We ran r2SCAN+D4 on a (100) slab of InAl5As6 (C2, #5) (18.3 Å thick layer) and found that its conduction band minimum below the vacuum level is 4.2 eV.